When CoAg intermetallic in #129 is calculated with DFT (LDA), the elastic constant C12 is 102.0 GPa, the elastic constant C13 is 149.2 GPa, the elastic constant C33 is 209.3 GPa, the elastic constant C44 is 75.29 GPa, the largest spin moment on one atom is 1.577 μB and the magnetocrystalline anisotropy (positive for an easy axis) is -0.108 meV/atom.

We ran DFT (r2SCAN) on RbRuTe2 (rubidium ruthenium telluride) in #15 (1.5 GPa) and found that its lattice constant a is 7.427 Å, its lattice constant b is 12.47 Å, its lattice constant c is 5.999 Å, its density is 5.808 g/cm³, its mean distance to the nearest neighbour is 2.794 Å and its mean distance from the Te site to its 2 nearest neighbours is 2.537 Å.

We ran WC on SrSbO3 in C2/m and found that its calculated smallest direct gap is 1.765 eV.

We ran LDA (VWN) on TaMo2O8 (tantalum molybdenum oxide) in #164 and found that its density of states within about 0.4 eV of the Fermi level is 0.279 states/eV per atom.

We ran DFT-PBEsol on In3Al5PAs7 in #6 and found that its electron effective mass is 0.08 electron masses.

We ran DFT-PBEsol on HfZrN2 in Pmmn and found that its calculated band gap is 0.00 eV.

When MgCd5ZnTe7 in R3m (-1% uniaxial strain along [11-20]) is calculated with DFT-PBEsol, the calculated smallest direct gap is 0.732 eV.

We ran MACE-MPA-0 (machine-learned potential) on HfZr2NbS8 in C222 and found that its formation energy is -1.26 eV per atom.

When Ga3AlPSb3 in #160 (under biaxial strain of +0.5% in the (0001) plane) is calculated with hybrid DFT (HSE06), the density of states within about 0.2 eV of the Fermi level is 0.020 states/eV per atom.

When La3Zn2Sn2 in Immm is calculated with MACE-MPA-0 (machine-learned potential), the bulk modulus is 51 GPa.

We ran CHGNet 0.3.0 (machine-learned potential) on TaNbMo8 in P4/m (-1% biaxial strain in the (100) plane) and found that its volume is 16.2 Å³ per atom.

When Na5AgAs2S8 in #6 (ε_[010] = -1.5%, uniaxial) is calculated with DFT (r2SCAN), the volume is 25.5 Å³ per atom.